First-principles data

Q: What does r²SCAN+D3(BJ) give for Mo2NbVSe8 (molybdenum niobium vanadium selenide) (Pmm2, #25)?
A: The ν (Hill average) is 0.243.

Q: What does r²SCAN give for ScCoRhSn intermetallic (Pmmm, #47)?
A: The ν (Hill average) is 0.298, the longitudinal sound velocity vl (polycrystalline) is 5.270 km s⁻¹, the polycrystalline shear wave velocity is 2.828 km s⁻¹ and the elastic Debye temperature θD is 373.8 K.

Q: What does WC give for SrAu4In intermetallic (F-43m, #216)?
A: The ν (Hill average) is 0.407.

Q: What does r²SCAN give for MnTe (F-43m)?
A: The ν (Hill average) is 0.366, the longitudinal sound velocity vl (polycrystalline) is 3.566 km s⁻¹, the polycrystalline shear wave velocity is 1.640 km s⁻¹ and the elastic Debye temperature θD is 172.4 K.
Experiment gives MnTe (hexagonal, P63/mmc) a longitudinal speed of sound of 3.42 km/s (82 K, in 40 kOe magnetic field), a transverse speed of sound of 1.83 km/s (81 K, in 40 kOe magnetic field) and a Debye temperature of 160 K.